DFT results

MnBi$_2$Te$_4$, 2D sheet
functional: LDA (VWN)
largest atomic spin magnetic moment: 4.299 μB

YFeNiPt3 (P-6m2)
functional: SevenNet-0 (machine-learned potential)
Voigt–Reuss–Hill shear modulus: 46.09 GPa
VRH Young's modulus: 125.3 GPa
C$_{11}$: 210.0 GPa
C$_{12}$: 110.6 GPa
C$_{13}$: 104.4 GPa
C$_{33}$: 289.8 GPa